Simulation summary

crystal  symmetry  case  method  remark  result
beta-Si3N4  P63/m  C on Si's site next to a vacancy of Si, in its lowest form at each charge  DD-r²SCAN  the spin is unsure; the supercell may bias an open shell's anisotropy; not checked against measurements  dE_f/dε for biaxial strain in the (001) plane, tension positive, q = 0 -90 meV/%; strain derivative of the defect formation energy for uniaxial stress along [100] (tensile strain positive), charge state 0, minimum over defect orientations -185 meV/%; maximum ∂E_form/∂ε over orientations, uniaxial tension along [100] with lateral relaxation, charge state 0 138 meV/%
hexagonal La2O3  P-3m1  Ge on La's site next to Ge on La's site, charge 0, atom: Ge with 3 O at 1.91 to 2.07 Å, part of the defect  r²SCAN ΔSCF  such values missed their lab check  Ge 2p binding energy minus that of germanium substituting for lanthanum in charge state +1 -1.27 eV; initial-state Ge 2p binding-energy shift with respect to the Ge_La defect with charge +1 -1.01 eV; final-state contribution to the Ge 2p core-level shift relative to Ge on the La site in charge state +1 -0.26 eV